DFT (PBEsol) predicts that Sr2SbNbO6 (space group I4/m) has a hole conductivity effective mass (directional harmonic mean) of 0.311 m_0.

DFT-LDA predicts that ScAlN2 (space group P4/mmm) (under +4.5% shear between [100] and [001]) has a hole conductivity effective mass (directional harmonic mean) of 0.309 m_0.

DFT (PBE) predicts that CdSnO3 (space group C2/m) (under uniaxial strain of +2.4% in the [010] direction, other dimensions fixed) has a hole conductivity effective mass (directional harmonic mean) of 2.572 m_0, an E(ε) − E(0) of 4.433 meV/atom and a σ (uniaxial, tension positive) of 4.220 GPa.

DFT (PBEsol) gives Y2Mn2O7 (space group Fd-3m) (+1.5% equibiaxial strain in (001), other strain components zero) (remark: doubtful) a hole conductivity effective mass (directional harmonic mean) of 1.939 m_0.